Computed values

Within PBEsol+DMFT, AlPtNb6 (Pm-3) is found to have a maximum long-time d-shell magnetic moment in the paramagnetic phase of 0.174 μ_B, a largest instantaneous d-shell magnetic moment of 1.744 μ_B and a ratio of the quasiparticle effective mass to the band mass of 1.141.

Within MS1, CaCoAuGe2 (F222) is found to have a magnetic moment per atom of 0.31 Bohr magnetons per atom.

Zn3BeSTe3 (R3m) was studied in PET-MAD-S 1.6 (machine-learned potential), where its shear modulus (VRH average) equals 30.55 GPa, its Hill-averaged Young's modulus equals 77.43 GPa, its C11 equals 102.8 GPa, its C12 equals 35.62 GPa, its C13 equals 28.29 GPa and its C33 equals 109.3 GPa.

Within r2SCAN, Ga4InPSb4 (I-4) is found to have an E_form of -0.26 eV per atom.

Ru2BaAsP (I4mm) was studied in rSCAN, where its atomic volume equals 20.8 Å³ per atom.

W2Sr2BaO9 (R3m) was studied in LDA, where its theoretical band gap equals 2.54 eV.

Within HSE06, GaMn2Si (Immm) is found to have a magnetic moment per atom of 2.00 Bohr magnetons per atom.

LaCu4In (F-43m) was studied in r2SCAN, where its lowest Γ-point phonon frequency excluding acoustic modes (imaginary reported as negative) equals 100.8 cm-1.